At the PET-MAD-S 1.6 (machine-learned potential) level, Bi2SeSI2 (Pmc21, no. 26) shows a mean atomic volume of 34 A^3/atom.
According to DFT (PBE), Al4Sb3As (P-43m, no. 215) has a mean atomic volume of 29 A^3/atom.